DFT results

When a neutral Ge antisite on the Pd site (Ge_Pd) in NbPdGe (P-62m, hexagonal) (27-atom supercell, elemental reference states) is calculated with vdW-DF-C09 (remark: doubtful: it includes the strain energy of another functional's geometry), the E_form is 1.42 eV.

We ran PET-OMAD-S (machine-learned potential) on the (100) surface plane of Ca2MoO5 (C2, monoclinic) (12.9 Å thick) and found that its surface energy is 1.00 J/m².